Simulation summary

| crystal | system | method | remark | segregation energy from an interstitial site in bulk Mo (negative if bound) (most stable site) [eV] |
|---|---|---|---|---|
| N-decorated bcc Mo Σ3(110) twist GB | one solute per 0.84 nm² of boundary area | PBEsol | the same calculation in r2SCAN missed its lab check | -1.35 |